Computed values

HSE06 predicts that tetragonal Sn3CdTe4 (P4/mmm, tetragonal) (remark: doubtful: it includes the strain energy of another functional's geometry) has an enthalpy of formation of -0.30 eV atom⁻¹.